First-principles data

Q: What does harmonic transition-state theory on RPBE//rev-vdW-DF2 give for the O*-assisted transformation of Rh(acac)3* into Rh(CH$_3$C(O)CHC(CH$_2$)O)(acac)2* and OH* on Rh(111) (acac: acetylacetonate) (remark: the barrier may be too low, as DFT didn't follow the whole path)?
A: The common logarithm of the rate constant of the forward reaction in s⁻¹ per site, at 200 °C and unit coverages is 3.7, the common logarithm of the rate constant of the forward reaction in s⁻¹ per site, at 300 °C and unit coverages is 5.3, the common logarithm of the rate constant of the forward reaction in s⁻¹ per site, at 400 °C and unit coverages is 6.5 and the log10 k$_b$ (s⁻¹ per site, unit coverages) at 300 °C is 10.2.

Task: estimate the harmonic transition-state theory on r2SCAN+rVV10//rev-vdW-DF2 result for the surface reaction MoO(NH)(OH)Cl(ads) → MoO(NH)Cl(ads) + OH(ads) on Mo/N-terminated β-Mo$_2$N(001) (remark: the same calculation in rev-vdW-DF2 missed its lab check on barriers).
Answer: log10 of the forward rate constant in s⁻¹ at 200 °C 2.4, log10 of the forward rate constant in s⁻¹ at 300 °C 4.3, log10 of the forward rate constant in s⁻¹ at 400 °C 5.7 and log10 k$_b$ (s⁻¹ per site, unit coverages) at 300 °C 12.4

Task: estimate the harmonic transition-state theory on RPBE//rev-vdW-DF2 result for the reaction Ta(CH3)3Cl2* + Al* → Ta(CH3)3Cl* + AlCl* on Al-terminated Al3Ta(110) (remark: an adsorbed state has a lower form, perhaps behind a barrier; the path may rise further; only an estimate, as no saddle converged).
Answer: common logarithm of the rate constant of the forward reaction in s⁻¹ per site, at 200 °C and unit coverages 6.3, common logarithm of the rate constant of the forward reaction in s⁻¹ per site, at 300 °C and unit coverages 7.1 and common logarithm of the rate constant of the forward reaction in s⁻¹ per site, at 400 °C and unit coverages 7.7

Q: What does harmonic transition-state theory on rev-vdW-DF2 give for the Rh(CH$_2$CHCH$_2$)(CO)$_2$* → Rh(CO)$_2$* + CH$_2$CHCH$_2$* step on Si-terminated RhSi(011), MnP prototype, with b < a < c (remark: this method missed its lab check on barriers)?
A: The log10 of the forward rate constant in s⁻¹ at 200 °C is 12.2, the log10 of the forward rate constant in s⁻¹ at 300 °C is 12.5, the log10 of the forward rate constant in s⁻¹ at 400 °C is 12.7, the log10 k$_b$ (s⁻¹ per site, unit coverages) at 300 °C is 6.7 and the log10 of the reactive uptake coefficient per gas-surface collision at T = 300 °C is 0.0.

Task: estimate the harmonic transition-state theory on rev-vdW-DF2 result for the reaction CCHC(O)CHC* → CCHCO* + CHC* on Ru(0001) (remark: this method missed its lab check on barriers).
Answer: log10 of the forward rate constant in s⁻¹ at 200 °C 2.1, log10 of the forward rate constant in s⁻¹ at 300 °C 4.1, log10 of the forward rate constant in s⁻¹ at 400 °C 5.5 and log10 k$_b$ (s⁻¹ per site, unit coverages) at 300 °C 4.0

Q: What does harmonic transition-state theory on optB88-vdW//rev-vdW-DF2 give for the reaction CoCl2* + Al* → AlCl* + CoCl* on Co(0001) (remark: the same calculation in rev-vdW-DF2 missed its lab check on barriers; the saddle has no imaginary mode on a rigid slab; the saddle is only one stage's, and another may be higher; DFT didn't follow the whole path)?
A: The common logarithm of the rate constant of the forward reaction in s⁻¹ per site, at 200 °C and unit coverages is 12.1, the common logarithm of the rate constant of the forward reaction in s⁻¹ per site, at 300 °C and unit coverages is 12.2, the common logarithm of the rate constant of the forward reaction in s⁻¹ per site, at 400 °C and unit coverages is 12.3 and the log10 k$_b$ (s⁻¹ per site, unit coverages) at 300 °C is 7.7.

Task: estimate the harmonic transition-state theory on optB88-vdW//rev-vdW-DF2 result for the reaction CH2NH2* → CH2* + NH2* on Mo/Si-terminated tetragonal MoSi2(110) (remark: the same calculation in rev-vdW-DF2 missed its lab check on barriers).
Answer: log10 of the forward rate constant in s⁻¹ at 200 °C 2.2, log10 of the forward rate constant in s⁻¹ at 300 °C 4.2, log10 of the forward rate constant in s⁻¹ at 400 °C 5.6 and log10 k$_b$ (s⁻¹ per site, unit coverages) at 300 °C -2.1

Q: What does harmonic transition-state theory on optB88-vdW//rev-vdW-DF2 give for cleavage of hydrogen from surface-bound CH$_2$CHC, with CHCHC and H both staying adsorbed, on NiSi$_2$(111) terminated by silicon (remark: the same calculation in rev-vdW-DF2 missed its lab check on barriers)?
A: The log10 of the forward rate constant in s⁻¹ at 200 °C is -0.6, the log10 of the forward rate constant in s⁻¹ at 300 °C is 1.8, the log10 of the forward rate constant in s⁻¹ at 400 °C is 3.5 and the log10 k$_b$ (s⁻¹ per site, unit coverages) at 300 °C is 1.8.

Task: estimate the harmonic transition-state theory on RPBE//rev-vdW-DF2 result for W(OH)(ads) → WO(ads) + H(ads) on the W(110) surface.
Answer: log10 of the forward rate constant in s⁻¹ at 200 °C 0.9, log10 of the forward rate constant in s⁻¹ at 300 °C 2.8, log10 of the forward rate constant in s⁻¹ at 400 °C 4.2 and log10 k$_b$ (s⁻¹ per site, unit coverages) at 300 °C 0.2

Q: What does harmonic transition-state theory on rev-vdW-DF2 give for the reaction cyclo[C(CHC)CHCHCHCHCH]* → cyclo[C(CC)CHCHCHCHCH]* + H* on Mo(111) (remark: this method missed its lab check on barriers)?
A: The log10 of the forward rate constant in s⁻¹ at 200 °C is 5.4, the log10 of the forward rate constant in s⁻¹ at 300 °C is 6.9, the log10 of the forward rate constant in s⁻¹ at 400 °C is 7.9 and the log10 k$_b$ (s⁻¹ per site, unit coverages) at 300 °C is 4.4.

Q: What does harmonic transition-state theory on optB88-vdW//rev-vdW-DF2 give for the reaction SiH$_2$I$_2$(a) → SiH$_2$I(a) + I(a) on PtSi(011), Si termination, b < a < c axis convention (remark: the same calculation in rev-vdW-DF2 missed its lab check on barriers)?
A: The log10 of the forward rate constant in s⁻¹ at 200 °C is 11.3, the log10 of the forward rate constant in s⁻¹ at 300 °C is 11.5, the log10 of the forward rate constant in s⁻¹ at 400 °C is 11.7, the log10 k$_b$ (s⁻¹ per site, unit coverages) at 300 °C is -0.9 and the log10 of the reactive uptake coefficient per gas-surface collision at T = 300 °C is -0.2.

Task: estimate the harmonic transition-state theory on r2SCAN+rVV10//rev-vdW-DF2 result for Br atom transfer from adsorbed WBr3 to the Si-terminated (112) surface of tetragonal WSi2, leaving WBr2* (remark: the same calculation in rev-vdW-DF2 missed its lab check on barriers).
Answer: log10 of the forward rate constant in s⁻¹ at 200 °C 10.3, log10 of the forward rate constant in s⁻¹ at 300 °C 10.7, log10 of the forward rate constant in s⁻¹ at 400 °C 10.9 and log10 k$_b$ (s⁻¹ per site, unit coverages) at 300 °C 7.9

Q: What does harmonic transition-state theory on r2SCAN+rVV10//rev-vdW-DF2 give for the cleavage of adsorbed CHOH into adsorbed COH and one H adatom on the Si-terminated (021) face of TiSi$_2$ in the C49 structure (lattice constants ordered a < c < b) (remark: the same calculation in rev-vdW-DF2 missed its lab check on barriers)?
A: The log10 of the forward rate constant in s⁻¹ at 200 °C is 5.0, the log10 of the forward rate constant in s⁻¹ at 300 °C is 6.4, the log10 of the forward rate constant in s⁻¹ at 400 °C is 7.5 and the log10 k$_b$ (s⁻¹ per site, unit coverages) at 300 °C is 3.5.

Q: What does harmonic transition-state theory on r2SCAN+rVV10//rev-vdW-DF2 give for the reaction CH3CH(CH3)OH* → CH3CH(CH3)O* + H* on Cu(111) (remark: the same calculation in rev-vdW-DF2 missed its lab check on barriers)?
A: The log10 of the forward rate constant in s⁻¹ at 200 °C is 3.8, the log10 of the forward rate constant in s⁻¹ at 300 °C is 5.4, the log10 of the forward rate constant in s⁻¹ at 400 °C is 6.5, the log10 k$_b$ (s⁻¹ per site, unit coverages) at 300 °C is 1.7 and the log10 of the reactive uptake coefficient per gas-surface collision at T = 300 °C is -4.8.

Q: What does harmonic transition-state theory on optB88-vdW//rev-vdW-DF2 give for cleavage of hydrogen from surface-bound CHC, with C2 and H both staying adsorbed, on Mo$_3$Si(110) terminated by silicon (remark: the same calculation in rev-vdW-DF2 missed its lab check on barriers)?
A: The log10 of the forward rate constant in s⁻¹ at 200 °C is 4.1, the log10 of the forward rate constant in s⁻¹ at 300 °C is 5.7, the log10 of the forward rate constant in s⁻¹ at 400 °C is 6.9 and the log10 k$_b$ (s⁻¹ per site, unit coverages) at 300 °C is 9.6.

Q: What does harmonic transition-state theory on optB88-vdW//rev-vdW-DF2 give for the surface reaction AlCl(ads) + H(ads) → Al(ads) + HCl(ads) on Al-terminated Al$_3$Ti(110) (remark: the same calculation in rev-vdW-DF2 missed its lab check on barriers)?
A: The common logarithm of the rate constant of the forward reaction in s⁻¹ per site, at 200 °C and unit coverages is -7.1, the common logarithm of the rate constant of the forward reaction in s⁻¹ per site, at 300 °C and unit coverages is -3.5, the common logarithm of the rate constant of the forward reaction in s⁻¹ per site, at 400 °C and unit coverages is -0.9 and the log10 k$_b$ (s⁻¹ per site, unit coverages) at 300 °C is 9.5.

Q: What does harmonic transition-state theory on rev-vdW-DF2 give for the decomposition of chemisorbed or physisorbed AlClI$_3$ to surface-bound AlClI$_2$ and I on Al/Rh-terminated RhAl(110) (remark: this method missed its lab check on barriers; the saddle is mainly another motion than the bond's breaking; further bonds break past the saddle)?
A: The log10 of the forward rate constant in s⁻¹ at 200 °C is 11.2, the log10 of the forward rate constant in s⁻¹ at 300 °C is 11.4 and the log10 of the forward rate constant in s⁻¹ at 400 °C is 11.6.

Q: What does harmonic transition-state theory on r2SCAN+rVV10//rev-vdW-DF2 give for Co(PF$_3$)$_4$* → Co(PF$_3$)$_3$* + PF$_3$* on Al/Co-terminated CoAl(110) (remark: the same calculation in rev-vdW-DF2 missed its lab check on barriers; the energy of spin polarization is rev-vdW-DF2's; the slab's lower magnetic state isn't used)?
A: The log10 of the forward rate constant in s⁻¹ at 200 °C is 9.3, the log10 of the forward rate constant in s⁻¹ at 300 °C is 10.0, the log10 of the forward rate constant in s⁻¹ at 400 °C is 10.5 and the log10 k$_b$ (s⁻¹ per site, unit coverages) at 300 °C is -4.4.

Q: What does harmonic transition-state theory on RPBE//rev-vdW-DF2 give for the reaction Ni(CH2CHCH)* → Ni* + CH2CHCH* on Al/Ni-terminated NiAl(110) precovered with 6.4 Al(CH3) per nm² (0.94 nm² cell) (remark: the layer rearranges into a higher form than its reference, and a lower one may exist; an adsorbed state may be short-lived; the barrier may be far too high, as the path may not begin at the reactant's lowest pose; the saddle has no imaginary mode on a rigid slab; the barrier may be too low, as DFT didn't follow the whole path)?
A: The log10 of the forward rate constant in s⁻¹ at 200 °C is 1.5, the log10 of the forward rate constant in s⁻¹ at 300 °C is 3.5, the log10 of the forward rate constant in s⁻¹ at 400 °C is 4.9 and the log10 k$_b$ (s⁻¹ per site, unit coverages) at 300 °C is 3.8.

Q: What does harmonic transition-state theory on RPBE//rev-vdW-DF2 give for the step in which adsorbed Al(CH$_3$)$_2$Cl$_2$ and adsorbed Ir(CO)$_3$ react to give adsorbed Ir(CH$_3$)(CO)$_3$ and adsorbed Al(CH$_3$)Cl$_2$ on Al/Ir-terminated IrAl(110) (remark: further bonds break past the saddle)?
A: The common logarithm of the rate constant of the forward reaction in s⁻¹ per site, at 200 °C and unit coverages is 1.9, the common logarithm of the rate constant of the forward reaction in s⁻¹ per site, at 300 °C and unit coverages is 3.9, the common logarithm of the rate constant of the forward reaction in s⁻¹ per site, at 400 °C and unit coverages is 5.4 and the log10 k$_b$ (s⁻¹ per site, unit coverages) at 300 °C is -4.0.

Q: What does harmonic transition-state theory on optB88-vdW//rev-vdW-DF2 give for the reaction Ni(CH3NC(CH3)NCH2)(Me-amd)* → Ni(Me-amd)* + CH3NC(CH3)NCH2* on Ni-terminated δ-Ni2Si(100) (axes b < a < c) (Me-amd: N,N'-dimethylacetamidinate) (remark: the same calculation in rev-vdW-DF2 missed its lab check on barriers)?
A: The log10 of the forward rate constant in s⁻¹ at 200 °C is 10.5, the log10 of the forward rate constant in s⁻¹ at 300 °C is 11.0, the log10 of the forward rate constant in s⁻¹ at 400 °C is 11.4 and the log10 k$_b$ (s⁻¹ per site, unit coverages) at 300 °C is 8.6.

Task: estimate the harmonic transition-state theory on rev-vdW-DF2 result for the reaction (EtCp)* → cyclo[C(CHCH3)CHCHCHCH]* + H* on Al-terminated RuAl(100) (remark: this method missed its lab check on barriers).
Answer: log10 of the forward rate constant in s⁻¹ at 200 °C 3.4, log10 of the forward rate constant in s⁻¹ at 300 °C 4.9, log10 of the forward rate constant in s⁻¹ at 400 °C 6.0 and log10 k$_b$ (s⁻¹ per site, unit coverages) at 300 °C 1.9

Q: What does harmonic transition-state theory on optB88-vdW//rev-vdW-DF2 give for the decomposition of chemisorbed or physisorbed Hf(CH$_3$)$_2$ to surface-bound Hf(CH$_2$)(CH$_3$) and H on Hf/N-terminated HfN(100) (remark: the same calculation in rev-vdW-DF2 missed its lab check on barriers; the program warned about an electronic state; the barrier may be too low, as DFT didn't follow the whole path)?
A: The log10 of the forward rate constant in s⁻¹ at 200 °C is 6.2, the log10 of the forward rate constant in s⁻¹ at 300 °C is 7.4, the log10 of the forward rate constant in s⁻¹ at 400 °C is 8.2 and the log10 k$_b$ (s⁻¹ per site, unit coverages) at 300 °C is 5.7.

Task: estimate the harmonic transition-state theory on r2SCAN+rVV10//rev-vdW-DF2 result for the reaction CHNH* → CNH* + H* on Si-terminated HfSi(210) (axes b < c < a) (remark: the same calculation in rev-vdW-DF2 missed its lab check on barriers).
Answer: log10 of the forward rate constant in s⁻¹ at 200 °C 5.6, log10 of the forward rate constant in s⁻¹ at 300 °C 7.1, log10 of the forward rate constant in s⁻¹ at 400 °C 8.1 and log10 k$_b$ (s⁻¹ per site, unit coverages) at 300 °C 9.6